Simulation summary

[r²SCAN with spin–orbit coupling] tr6-calcium disilicide (remark: not checked against measurements): Sharvin conductance per unit area through the (0001) plane = 0.100 ×10¹⁵ S/m², Sharvin conductance per unit area through the (10-10) plane = 0.180 ×10¹⁵ S/m², Sharvin conductance per unit area through the (11-20) plane = 0.179 ×10¹⁵ S/m², Sharvin conductance per unit area through the (10-11) plane = 0.181 ×10¹⁵ S/m², ballistic conductance per area, mean over all planes = 0.165 ×10¹⁵ S/m²
[GGA-PBEsol] Ca₅Pd₆Ge₆ (Im-3m), r2SCAN-relaxed structure: Sharvin conductance per unit area through the (001) plane = 0.358 ×10¹⁵ S/m², Sharvin conductance per unit area through the (110) plane = 0.367 ×10¹⁵ S/m², Sharvin conductance per unit area through the (111) plane = 0.336 ×10¹⁵ S/m²
[r²SCAN (VASP)] hexagonal magnesium diboride (remark: not checked against measurements): Sharvin conductance per unit area through the (0001) plane = 0.688 ×10¹⁵ S/m², Sharvin conductance per unit area through the (10-10) plane = 0.834 ×10¹⁵ S/m², Sharvin conductance per unit area through the (11-20) plane = 0.840 ×10¹⁵ S/m², Sharvin conductance per unit area through the (10-11) plane = 0.803 ×10¹⁵ S/m², ballistic conductance per area, mean over all planes = 0.806 ×10¹⁵ S/m²
[r2SCAN meta-GGA] SrNb₄O₆ (P4/mmm), r2SCAN-relaxed structure: Sharvin conductance per unit area through the (001) plane = 0.0435 ×10¹⁵ S/m², Sharvin conductance per unit area through the (100) plane = 0.358 ×10¹⁵ S/m², Sharvin conductance per unit area through the (110) plane = 0.361 ×10¹⁵ S/m², Sharvin conductance per unit area through the (101) plane = 0.347 ×10¹⁵ S/m², Sharvin conductance per unit area through the (111) plane = 0.355 ×10¹⁵ S/m²
[RPBE] V₃B₄ (Immm) (remark: not checked against measurements): Sharvin conductance per unit area through the (111) plane = 0.805 ×10¹⁵ S/m², ballistic conductance per area, mean over all planes = 0.801 ×10¹⁵ S/m²
[r²SCAN with spin–orbit coupling] LuPdSn (P-62m), r2SCAN-relaxed structure: Sharvin conductance per unit area through the (0001) plane = 0.511 ×10¹⁵ S/m², Sharvin conductance per unit area through the (10-10) plane = 0.204 ×10¹⁵ S/m², Sharvin conductance per unit area through the (11-20) plane = 0.198 ×10¹⁵ S/m², Sharvin conductance per unit area through the (10-11) plane = 0.461 ×10¹⁵ S/m²
[r²SCAN with spin–orbit coupling] ThCr2Si2-type YIr₂Si₂, r2SCAN-relaxed structure: Sharvin conductance per unit area through the (001) plane = 0.534 ×10¹⁵ S/m², Sharvin conductance per unit area through the (100) plane = 0.381 ×10¹⁵ S/m², Sharvin conductance per unit area through the (110) plane = 0.362 ×10¹⁵ S/m², Sharvin conductance per unit area through the (101) plane = 0.410 ×10¹⁵ S/m², Sharvin conductance per unit area through the (111) plane = 0.389 ×10¹⁵ S/m²
[HSE06 hybrid DFT] Heusler Au₂ScAl (remark: not checked against measurements; the lattice has imaginary phonons at 295 K in one or more functionals): Sharvin conductance per unit area through the (001) plane = 0.664 ×10¹⁵ S/m², Sharvin conductance per unit area through the (110) plane = 0.690 ×10¹⁵ S/m², Sharvin conductance per unit area through the (111) plane = 0.736 ×10¹⁵ S/m², ballistic conductance per area, mean over all planes = 0.698 ×10¹⁵ S/m²
[LAK] MoNi3 (Pmmn), with the a axis shorter than b (remark: not checked against measurements): Sharvin conductance per unit area through the (111) plane = 0.686 ×10¹⁵ S/m², ballistic conductance per area, mean over all planes = 0.721 ×10¹⁵ S/m²
[LAK] MnP-type iridium monosilicide (remark: not checked against measurements; the lattice has imaginary phonons at 295 K in one or more functionals): Sharvin conductance per unit area through the (001) plane = 0.308 ×10¹⁵ S/m², Sharvin conductance per unit area through the (100) plane = 0.183 ×10¹⁵ S/m², Sharvin conductance per unit area through the (010) plane = 0.685 ×10¹⁵ S/m², Sharvin conductance per unit area through the (110) plane = 0.596 ×10¹⁵ S/m², Sharvin conductance per unit area through the (101) plane = 0.236 ×10¹⁵ S/m², Sharvin conductance per unit area through the (011) plane = 0.633 ×10¹⁵ S/m²
[HSE06 hybrid DFT] hexagonal Laves phase HfAl₂, r2SCAN-relaxed structure: Sharvin conductance per unit area through the (0001) plane = 0.185 ×10¹⁵ S/m², Sharvin conductance per unit area through the (10-10) plane = 0.176 ×10¹⁵ S/m², Sharvin conductance per unit area through the (11-20) plane = 0.179 ×10¹⁵ S/m², Sharvin conductance per unit area through the (10-11) plane = 0.184 ×10¹⁵ S/m²
[LAK] Cu3P (P-3m1), r2SCAN structure (remark: the lattice has imaginary phonons at 295 K in one or more functionals): Sharvin conductance per unit area through the (0001) plane = 0.427 ×10¹⁵ S/m², Sharvin conductance per unit area through the (10-10) plane = 0.558 ×10¹⁵ S/m², Sharvin conductance per unit area through the (11-20) plane = 0.547 ×10¹⁵ S/m², Sharvin conductance per unit area through the (10-11) plane = 0.556 ×10¹⁵ S/m²
[r²SCAN with spin–orbit coupling] Re₂P (Pnma), DFT-r2SCAN optimised structure, b_0 < a_0 < c_0: Sharvin conductance per unit area through the (001) plane = 0.538 ×10¹⁵ S/m², Sharvin conductance per unit area through the (100) plane = 0.499 ×10¹⁵ S/m², Sharvin conductance per unit area through the (010) plane = 0.536 ×10¹⁵ S/m², Sharvin conductance per unit area through the (110) plane = 0.519 ×10¹⁵ S/m², Sharvin conductance per unit area through the (101) plane = 0.515 ×10¹⁵ S/m², Sharvin conductance per unit area through the (011) plane = 0.550 ×10¹⁵ S/m²
[r²SCAN with spin–orbit coupling] niobium tin carbide MAX phase (P6₃/mmc) (remark: not checked against measurements): Sharvin conductance per unit area through the (0001) plane = 0.447 ×10¹⁵ S/m², Sharvin conductance per unit area through the (10-10) plane = 0.717 ×10¹⁵ S/m², Sharvin conductance per unit area through the (11-20) plane = 0.705 ×10¹⁵ S/m², Sharvin conductance per unit area through the (10-11) plane = 0.710 ×10¹⁵ S/m², ballistic conductance per area, mean over all planes = 0.643 ×10¹⁵ S/m²
[r²SCAN with spin–orbit coupling] NbNiP (Pnma), r2SCAN structure, axes b < a < c: Sharvin conductance per unit area through the (111) plane = 0.176 ×10¹⁵ S/m²
[LAK] ZrMoP (P-62m), r2SCAN-relaxed structure: Sharvin conductance per unit area through the (0001) plane = 0.358 ×10¹⁵ S/m², Sharvin conductance per unit area through the (10-10) plane = 0.223 ×10¹⁵ S/m², Sharvin conductance per unit area through the (11-20) plane = 0.226 ×10¹⁵ S/m², Sharvin conductance per unit area through the (10-11) plane = 0.334 ×10¹⁵ S/m²
[LAK] LuAl (Pbcm), relaxed using the r2SCAN functional, c the shortest axis and b the longest: Sharvin conductance per unit area through the (111) plane = 0.337 ×10¹⁵ S/m²
[HSE06 hybrid DFT] YPtSn (Pnma), r2SCAN structure, axes b < a < c: Sharvin conductance per unit area through the (001) plane = 0.321 ×10¹⁵ S/m², Sharvin conductance per unit area through the (100) plane = 0.345 ×10¹⁵ S/m², Sharvin conductance per unit area through the (010) plane = 0.509 ×10¹⁵ S/m², Sharvin conductance per unit area through the (110) plane = 0.461 ×10¹⁵ S/m², Sharvin conductance per unit area through the (101) plane = 0.337 ×10¹⁵ S/m², Sharvin conductance per unit area through the (011) plane = 0.479 ×10¹⁵ S/m²
[r²SCAN with spin–orbit coupling] Hf₃P₂ (Pnma), relaxed using the r2SCAN functional, b the shortest axis and a the longest: Sharvin conductance per unit area through the (111) plane = 0.233 ×10¹⁵ S/m²
[LAK] LuPtSi (Pnma), DFT-r2SCAN optimised structure, b_0 < a_0 < c_0: Sharvin conductance per unit area through the (111) plane = 0.505 ×10¹⁵ S/m²
[HSE06 hybrid DFT] NaTl-type LiZn (Fd-3m) (remark: not checked against measurements): Sharvin conductance per unit area through the (001) plane = 0.898 ×10¹⁵ S/m², Sharvin conductance per unit area through the (110) plane = 0.873 ×10¹⁵ S/m², Sharvin conductance per unit area through the (111) plane = 0.902 ×10¹⁵ S/m², ballistic conductance per area, mean over all planes = 0.891 ×10¹⁵ S/m²
[GGA-PBEsol] LuPd3 (Pm-3m), r2SCAN structure: Sharvin conductance per unit area through the (001) plane = 0.556 ×10¹⁵ S/m², Sharvin conductance per unit area through the (110) plane = 0.609 ×10¹⁵ S/m², Sharvin conductance per unit area through the (111) plane = 0.643 ×10¹⁵ S/m²
[HSE06 hybrid DFT] CsCl-type PdIn (remark: not checked against measurements): Sharvin conductance per unit area through the (001) plane = 0.825 ×10¹⁵ S/m², Sharvin conductance per unit area through the (110) plane = 0.811 ×10¹⁵ S/m², Sharvin conductance per unit area through the (111) plane = 0.844 ×10¹⁵ S/m², ballistic conductance per area, mean over all planes = 0.824 ×10¹⁵ S/m²
[r²SCAN with spin–orbit coupling] B2 LuMg (Pm-3m), r2SCAN-relaxed structure: Sharvin conductance per unit area through the (001) plane = 0.634 ×10¹⁵ S/m², Sharvin conductance per unit area through the (110) plane = 0.689 ×10¹⁵ S/m², Sharvin conductance per unit area through the (111) plane = 0.671 ×10¹⁵ S/m²